orthorhombic ZrTi2MoZn2 in Cmmm ([001] axis strained uniaxially by -3%) was studied in GGA-PBEsol, where its volume equals 16 Å³/atom. tetragonal Mg2AgAlTe4 in I-42m (-1.5% equibiaxial strain in (100), other strain components zero) was studied in HSE, where its computed smallest direct gap equals 2.744 eV, its hole mass (harmonic mean over directions) equals 0.469 m_e, its energy relative to the unstrained cell equals 3.872 meV/atom and its mean in-plane stress, positive in tension equals -1.420 GPa. Within WC, monoclinic Na2AuBi3ZrS8 in C2/m (remark: doubtful: it includes the strain energy of another functional's geometry) is found to have an energy of formation of -0.8 eV/atom. Co3AgCu4 in Cm (+1.12% shear strain between [100] and [010]) was studied in r²SCAN, where its density of states within about 0.2 eV of the Fermi level equals 0.506 states/eV per atom, its spin polarisation near the Fermi level equals -44.41 %, its largest spin moment on one atom equals 1.954 μB, its energy relative to the unstrained cell equals 0.123 meV/atom and its shear stress equals 0.294 GPa. Within SOGGA, rhombohedral In2Al5As4Sb3 in R3m ([0001] axis strained uniaxially by +1.5%) is found to have an energy relative to the unstrained cell of 1.797 meV/atom and a uniaxial stress, positive in tension of 1.452 GPa. cubic K3NaNb4O12 in Im-3m (under biaxial strain of -3.6% in the (111) plane) was studied in M11, where its computed band gap equals 8.3 eV. Within r²SCAN, orthorhombic CaMgMn4O10 in Amm2 (remark: not the ground state) is found to have a net moment of 0.8 μB/atom. Within rev-vdW-DF2, trigonal MnN2Se2 in P-3m1 is found to have an energy of formation of -0.3 eV/atom. tetragonal CoRhNi10 in I4/mmm (under +1.5% shear between [001] and [110]) was studied in MACE-MPA-0 (machine-learned potential), where its energy relative to the unstrained cell equals 1.086 meV/atom and its shear stress equals 2.060 GPa. Within GGA-PBEsol, trigonal SnIn4Te7 in P-3m1 is found to have a density of states within about 0.4 eV of the Fermi level of 0.365 states/eV per atom. orthorhombic Zr3Bi2Sn in Cmcm was studied in r2SCAN+SOC, where its computed band gap equals 0.0 eV. Within r2SCAN+rVV10, monoclinic Co3NiSe4S4 in C2/m is found to have a density of states within about 0.4 eV of the Fermi level of 0.529 states/eV per atom.